DFT results

amorphous Si₂N₂O network, reaction Si-N + NH3 → Si-NH2 + H-N of one molecule with one Si-N bond, at one Si–N bond (1.76 Å) chosen for its low-lying transition state, where the attacked Si has 2 O and 2 N neighbors and the leaving N has 3 Si, at 116° and 130° to the bond by r2SCAN+rVV10 (remark: this method missed its lab check on reaction energies; a learned potential made the glass) -> ΔG_rxn (25 °C, each gas at 1 bar) -0.17 eV, ΔG_rxn (400 °C, each gas at 1 bar) 0.46 eV, ΔG_rxn (900 °C, each gas at 1 bar) 1.25 eV
zinc-blende GaAs (F4̄3m, no. 216), complex of a missing gallium atom and the hydrogen interstitial, charge 0, spin 1, about Cs symmetry, nucleus: Ga with 4 As at 2.44 to 2.47 Å, 2.44 Å from the atom with the most spin, mean of 2 alike by DD-PBE0 on HSE06 geometries (remark: the ground state is unsure; the isotropic part lacks core polarization) -> isotropic hf interaction constant a of ⁶⁹Ga -20.4 MHz, dipolar hyperfine coupling T(⁶⁹Ga) (A∥ = A_iso + 2T) 1.71 MHz
Ge(100)-(2×1), with one H on each dimer atom, methylsilane adsorbed, 1.28 nm² cell by rev-vdW-DF2//r2SCAN+rVV10 (remark: not checked against measurements) -> non-dissociative adsorption energy (negative if bound) -0.24 eV
hexagonal LaPdHg (P6̄2m, no. 189), at the r2SCAN equilibrium geometry by r2SCAN + Boltzmann transport with a constant relaxation time (remark: this method missed its lab check on Hall coefficients for a constant mean free path) -> initial slope dρ_H/dB of the ordinary Hall resistivity for B ∥ a at 295 K (negative if electron-like) -2.79 ×10⁻¹⁰ m³/C, low-field ordinary Hall coefficient RH at 295 K for B ∥ c -0.185 ×10⁻¹⁰ m³/C, ordinary Hall coefficient R0 in the weak-field limit at 295 K, averaged over directions (negative for electron-like carriers) -1.92 ×10⁻¹⁰ m³/C
bare W(110) versus amorphous Si3N4 with 4.3 NH2 and 4.3 NH per nm², initial uptake of bis(tert-butylimido)bis(dimethylamido)molybdenum after the inhibitor butanal (100 Pa; a layer with a one-molecule gap in each cell wherever it stays), precursor at 10 Pa by transition-state theory on optB88-vdW//r2SCAN+rVV10 (no better than guessing on published processes) (remark: r2SCAN+rVV10 missed its lab check on sticking probabilities; first steps on ideal surfaces, not a film's selectivity; one patch of a glass that a learned potential made; the slab has a lower form; this approach missed its lab check on selectivity; uptake on W(110) is rough) -> log10 of the relative uptake rate on W(110) versus Si₃N₄ at 150 °C -15.0, log10 of the relative uptake rate on W(110) versus Si₃N₄ at 250 °C -12.7
the gas-phase reaction Sn(OEt)4 → Sn(OEt)3 + OEt by a collision-limit estimate on ωB97M-V//PBE0-D3(BJ) (remark: not checked against measurements) -> log10 of the upper-bound first-order rate constant (s⁻¹) in the high-pressure limit at 200 °C -13.1, log10 of the upper-bound first-order rate constant (s⁻¹) in the high-pressure limit at 300 °C -7.0, log10 of the upper-bound first-order rate constant (s⁻¹) in the high-pressure limit at 400 °C -2.7
amorphous Ga-Zn-O with Ga:Zn = 1:1, Zn atom (neighbours O at 1.88, 1.98 and 2.01 Å; H at 1.61 Å; nearest metal Zn at 3.15 Å; 1.61 Å from the defect) at an O vacancy holding one H (charge +1; as H on metal; the missing O was bonded to 1 Ga and 3 Zn; nearest metals Zn at 1.7 Å, Zn at 1.8 Å, Zn at 2.6 Å, Ga at 3.2 Å and Ga at 3.2 Å) by r2SCAN (remark: such values missed their lab check; a learned potential made the glass; includes a lasting rearrangement of the glass) -> nuclear quadrupole coupling constant C_Q of ⁶⁷Zn 22.8 MHz, electric-field-gradient (EFG) asymmetry η 0.42
NiCl₂ (bulk) (R-3m), etch reaction NiCl2(s) + PF3(g) → NiCl2(PF3)(g) by RPBE//r2SCAN+rVV10 (remark: only r2SCAN+rVV10 has a lab check's verdict; another spin state is close in energy) -> overall reaction energy per atom removed 0.51 eV